First-principles data

Task: estimate the r²SCAN with spin–orbit coupling result for V₅NiPd₄ (P4/mmm).
Answer: anisotropy constant K -0.074 MJ/m³ and magnetocrystalline anisotropy energy -0.013 meV per magnetic atom